- Si2 Zr1 (Cmcm), P(i) migration, resting configuration: P on an Si site, Si pushed out, highest-energy saddle for in-plane (010) diffusion, P bonded to 4 Si and 4 Zr, Si atoms shifted from lattice positions: r2SCAN lowest of the three local vibrational mode energies of P (host atoms fixed) 26 meV, second-lowest of the three local vibrational mode energies of P (host atoms fixed) 27 meV, energy of the highest of the three local vibrational modes of P in a frozen host lattice 35 meV